Calculated properties

formula & symmetry & system & theory & remark & result \\
\hline
Cu$_{2}$YLa & Fm$\bar{3}$m, no. 225 & Cu-site Co (CoCu), site fraction 1/16 & PBEsol & - & density of states within about 0.4 eV of the Fermi level 0.859 states/eV per atom \\
orthorhombic TiCaO$_{3}$ & Pnma, no. 62 & O-site P (PO) (5-fold site), site fraction 1/24 & PBEsol & - & net spin moment of the cell 1 μB; largest spin moment on one atom 0.381 μB \\
Ir$_{5}$Cr & Cmmm, no. 65 & Cr-site Mn (MnCr), site fraction 1/6 & HSE06 & - & density of states within about 0.4 eV of the Fermi level 0.593 states/eV per atom; spin polarisation near the Fermi level 18.56 %; net spin moment of the cell 8.185 μB; largest spin moment on one atom 4.056 μB \\
W$_{3}$Ta$_{4}$(010) & Cm, no. 8 & thickness t = 8.0 Å & r²SCAN+SOC & - & work function 3.99 eV \\
AuCo$_{4}$Ru$_{4}$ & I4/mmm, no. 139 & - & MACE-MPA-0 (machine-learned potential) & - & shear modulus (Hill average) 113.3 GPa; Young's modulus (Hill average) 289.2 GPa; elastic constant C11 374.9 GPa; elastic constant C12 108.8 GPa; elastic constant C13 152.4 GPa; elastic constant C33 356.5 GPa \\
TiHf$_{2}$Te$_{6}$ & - & neutral Hf monovacancy (VHf) in a sheet, supercell of 27 atoms & SOGGA & doubtful & density of states within about 0.4 eV of the Fermi level 0.472 states/eV per atom \\
LaB$_{4}$C$_{4}$ & P$\bar{6}$m2, no. 187 & - & HSE12 & - & theoretical band gap 0.00 eV \\
Ti3Pd5 & P4/mmm & - & HSE06 & - & density of states within about 0.4 eV of the Fermi level 0.466 states/eV per atom \\
YLa$_{3}$O$_{6}$ & P$\bar{6}$m2, no. 187 & neutral O monovacancy (VO), supercell of 30 atoms & r2SCAN & doubtful: the moment doesn't fit the electron count, so bands are partly filled on this k-mesh & net spin moment of the cell 0.979 μB; largest spin moment on one atom 0.046 μB \\
AlB$_{2}$As$_{3}$(100) & I$\bar{4}$m2, no. 119 & thickness t = 3.5 Å & TASK & - & ionization potential 4.75 eV \\
Hf2Ta2GaSi & C2 & - & HISS & doubtful: it includes the strain energy of another functional's geometry & energy of mixing from HfTaGa and HfTaSi in the Ima2 structure -2.309 meV/atom \\
Ta2WSi2 & P4/mbm & - & HSE06 & - & theoretical band gap 0.00 eV \\